Calculated properties

Compound  System  Functional  Remark  Average Bader charge of the cations in cation plane 1 [e]  Average Bader charge of the cations in cation plane 2 [e]  Average Bader charge of the cations in cation plane 3 [e]  Average Bader charge of the cations in cation plane 4 [e]  Average Bader charge of the cations in cation plane 5 [e]  Average Bader charge of the cations in cation plane 6 [e]
Mo/o-Hf₀.₅Zr₀.₅O₂/Mo stack in short circuit ((001)-oriented Pca2_1 film, (110)-oriented metal)  8 cation planes thick, ordered alloy, bcc Mo strained to fit the film, single domain, polarization counted from cubic fluorite, with Sn in place of all the outermost cations at its top interface, polarized toward the top interface, planes counted from the interface that the polarization points away from  r²SCAN+rVV10  not checked against measurements; an interface reacted  2.45  2.67  2.67  2.67  2.67  2.67
short-circuited V(001)/KNbO₃(001)/V(001) capacitor with a tetragonal P4mm film  17 cation planes thick, ending in KO, bcc V strained to fit the film, started as one domain, polarity named as it started, planes counted from the interface that the polarization points away from  r²SCAN+rVV10  not checked against measurements; the electrode is strained by up to 5.8%; the film split into two opposed domains, so its polarization and field are only means  0.78  2.78  0.83  2.83  0.83  2.83
zero-bias junction of FE ZrO₂(001) (Pca2_1) with O-terminated RuO₂(100) on both sides  8 cation planes thick, rutile RuO2 strained to fit the film, abrupt single-domain model, polarization counted from cubic fluorite, polarized from bottom to top, with one O moved from the film's outermost layer into the electrode at the top interface, one per 80 Å², neutral cell, planes counted from the interface that the polarization points away from  r²SCAN+rVV10  not checked against measurements; an electrode reconstructed; the film's middle turned into the tetragonal phase  2.66  2.68  2.68  2.68  2.68  2.68
Ru/o-ZrO₂/Ru stack in short circuit ((111)-oriented Pca2_1 film, (0001)-oriented metal)  6 cation planes thick, hcp Ru strained to fit the film, abrupt single-domain model, polarization counted from cubic fluorite, with 1 O removed for each outermost cation at its top interface, polarized toward the top interface, planes counted from the interface that the polarization points away from  r²SCAN+rVV10  not checked against measurements  2.57  2.68  2.68  2.68  2.67  2.03